Compound; Space group; System; Theory; Remark; Result; experiment
trigonal SnGeSe3; P-31m, no. 162; Bi at the Sn position (BiSn), 1 in 6; r2SCAN+rVV10; doubtful: the cells may differ in a second way, such as a distortion that only some of them made, so their differences needn't come from the stated change; N(E) within ~0.4 eV of EF 0.273 states/eV per atom; -
tetragonal GaAuBa4; P4/mmm, no. 123; -; r²SCAN; -; N(E) within ~0.4 eV of EF 0.943 states/eV per atom; -
C40 VSi2; -; -; GGA-PBEsol; -; formation energy from the elements -0.59 eV per atom; formation enthalpy -30 kcal/mol (298 K)
orthorhombic Rh5Nb; Cmmm, no. 65; (100) slab, 5.7 Å film; HSE06; doubtful: it includes the strain energy of another functional's geometry; specific surface energy 2.91 J m-2; -
ZrV3Co2; Fmm2; -; PET-OMat-S (machine-learned potential); -; mean atomic volume 14.0 Å³ per atom; -
monoclinic Ta5HfC6; C2/m, no. 12; Sn at the Ta position (SnTa) (site 3 of 3), 1 in 15; GGA-PBEsol; doubtful; N(E) within ~0.4 eV of EF 0.268 states/eV per atom; -
monoclinic Cu6Ni5Rh; P2/m, no. 10; Fe at the Ni position (FeNi) (next to 8 Cu and 4 Ni), 1 in 10; GGA-PBEsol; -; "N(E) within ~0.4 eV of EF 1.257 states/eV per atom; spin polarization ratio near the Fermi energy -24.17 %; net spin magnetization integrated over the cell 6.162 μB; largest local spin magnetic moment μ_spin 2.927 μB"; -
Cu2SnCl6; -; sheet; r2SCAN+D3(BJ)-ATM; -; CBM depth below vacuum 4.97 eV; -
Pb4SnS4Te; R3m; (11-20) surface, 8.5 Å film; r²SCAN; -; "⟨dNN⟩ 2.745 Å; z_max − z_min of the slab's atomic positions 6.991 Å; minimum interatomic distance 2.626 Å"; -
tetragonal ordered Rb0.5K0.5CaSb; P4mm, no. 99; neutral Rb vacancy (VRb), 24-atom cell, from the pure elements; LAK; doubtful: it includes the strain energy of another functional's geometry; ΔEf 2.26 eV; -
tetragonal RhIrBaB2; I-4m2, no. 119; neutral H interstitial defect (H_{i}), 25-atom cell, from the pure elements; GGA-PBEsol; -; ΔEf -0.66 eV; -
trigonal GaTiHfC; P-3m1, no. 164; Si at the C position (SiC) (next to 6 Ti), 1 in 8; HSE06; -; N(E) within ~0.4 eV of EF 0.288 states/eV per atom; -
monoclinic Co2La6N; C2/m, no. 12; (010) slab, 3.8 Å film; r²SCAN; doubtful: it includes the strain energy of another functional's geometry; specific surface energy 0.75 J m-2; -
trigonal CoTeS; P3m1, no. 156; 2D form, 1 layer; rMS-RPBEl; doubtful: it includes the strain energy of another functional's geometry; formation energy from the elements -0.22 eV per atom; -
La4Te3S; R-3m; neutral S vacancy, 32-atom cell, from the pure elements; r²SCAN; -; ΔEf 5.36 eV; -
NiRu3Y4; -; (100) slab, about 7 Å thick ({110} on the underlying cubic axes); rev-vdW-DF2; -; workfunction 4.01 eV; -
2H-Ag; -; Al on a lattice site (AlAg), 1 in 36; HSE06; doubtful; substitution energy E_sub -0.51 eV; -
W3Nb4; -; (0001) slab, about 13 Å thick ({111} on the underlying cubic axes); GGA-PBEsol; -; workfunction 4.25 eV; -
tetragonal CoBa2Si2O7; P-42_1m, no. 113; Ni at the Co position (NiCo), 1 in 4; r²SCAN; -; "net spin magnetization integrated over the cell 11 μB; largest local spin magnetic moment μ_spin 2.574 μB"; -
trigonal Al4YMg; P-3m1, no. 164; Sn at the Mg position (SnMg), 1 in 6; TM; -; N(E) within ~0.4 eV of EF 0.455 states/eV per atom; -
tetragonal SnGa2Au5La; P4/mmm, no. 123; Zn at the Ga position (ZnGa), 1 in 8; MACE-MPA-0 (machine-learned potential); -; substitution energy E_sub 0.26 eV; -
rhombohedral ZnSc2O4; R3m, no. 160; -; RS-DDH; -; "calculated largest spacing between adjacent energy levels near the Fermi level 5.887 eV; calculated E_LUMO − E_HOMO 5.887 eV"; -
Heusler GaMnCo2; -; Ni at the Mn position (NiMn), 1 in 8; PBEsol+DMFT; -; "maximum long-time d-shell magnetic moment in the paramagnetic phase 3.260 μB; largest instantaneous d-shell magnetic moment 3.478 μB"; -
orthorhombic Pd3IrSc2Si4; C222, no. 21; In at the Pd position (InPd) (4-fold site), 1 in 9; PET-OMat-S (machine-learned potential); -; substitution energy E_sub 2.48 eV; -
tetragonal Zn5Zr4Ca; P4/mmm, no. 123; (101) slab, 13.2 Å film; r²SCAN; -; N(E) within ~0.2 eV of EF 0.727 states/eV per atom; -
trigonal Al2Ga3BAs6; P3m1, no. 156; neutral As vacancy (VAs) (site 2 of 6), 48-atom cell; GGA-PBEsol; doubtful: the moment doesn't fit the electron count, so bands are partly filled on this k-mesh; "net spin magnetization integrated over the cell 0.778 μB; largest local spin magnetic moment μ_spin 0.052 μB"; -
orthorhombic PtIrZr2Si2; Pmn2_1, no. 31; -; GGA-PBEsol; -; N(E) within ~0.4 eV of EF 0.486 states/eV per atom; -
FeRhSe2; P-4m2; Te substituting for Se, 6.25% Te; r2SCAN+D3(BJ); doubtful: the cells may be in different spin or electronic states, so their differences needn't come from the stated change; net spin magnetization integrated over the cell 27.1 μB; -
monoclinic Lu2O3; C2/m, no. 12; (100) slab, 4.5 Å film; CHGNet 0.3.0 (machine-learned potential); -; specific surface energy 1.13 J m-2; -
orthorhombic AlAu; Pnma, no. 62; (100) slab, 15.5 Å film; GGA-PBEsol; -; N(E) within ~0.2 eV of EF 0.280 states/eV per atom; -
orthorhombic W3Ta; Immm, no. 71; -; r2SCAN+rVV10; doubtful: it includes the strain energy of another functional's geometry; formation energy from the elements -0.09 eV per atom; -
SrCaZn2O4; Pmn21; -; GGA-PBEsol; -; electron effective mass m* 0.32 m0; -